First-principles data

Within r2SCAN, Be3H4ClF (P1) is found to have an ε_∞ (r2SCAN) of 2.43.
Li1 Na1 S3 Si1 (Pna2₁, orthorhombic) was studied in r2SCAN, where its ε_∞ (r2SCAN) equals 3.87.